| compound | space group | system | method | result |
|---|---|---|---|---|
| tetragonal BiSbSc2Se2 | P4mm, No. 99 | - | HSE | mean density of states in a window of roughly ±0.4 eV centred on EF 0.374 states/eV per atom; mixing enthalpy with respect to P4/nmm ScSbSe and P4/nmm ScBiSe 3.528 meV per atom |
| tetragonal MoN (molybdenum mononitride) | I4/mmm, No. 139 | lattice parameters set to CrN values | PBEsol+SOC | mean density of states in a window of roughly ±0.4 eV centred on EF 0.598 states/eV per atom |
| Ca8SnGeP2 | I4/mmm | - | GGA-PBEsol | mean density of states in a window of roughly ±0.4 eV centred on EF 0.395 states/eV per atom; VRH shear modulus G 23.73 GPa; Hill Young's modulus EH 59.66 GPa; highest zone-center phonon frequency of the computed cell 222.4 cm-1; mixing enthalpy with respect to P4/mmm Ca4GeP and P4/mmm Ca4SnP 3.046 meV per atom; ν (Hill average) 0.257 |
| tetragonal Ag2MgY | P4/mmm, No. 123 | - | HSEsol | mean density of states in a window of roughly ±0.4 eV centred on EF 0.462 states/eV per atom; highest zone-center phonon frequency of the computed cell 214.9 cm-1 |
| monoclinic Ag4Br2Cl3I3 | Cm, No. 8 | - | PBEsol+D3(BJ) | mean density of states in a window of roughly ±0.4 eV centred on EF 0.640 states/eV per atom |
| monoclinic N3ScZr2 | C2/m, No. 12 | - | HSE | mean density of states in a window of roughly ±0.4 eV centred on EF 0.227 states/eV per atom |
| WFe3Si2 | P4/mmm | - | GGA-PBEsol | mean density of states in a window of roughly ±0.4 eV centred on EF 0.602 states/eV per atom |
| cubic Cd4OTe3 | P-43m, No. 215 | - | vdW-DF-cx | mean density of states in a window of roughly ±0.4 eV centred on EF 0.347 states/eV per atom |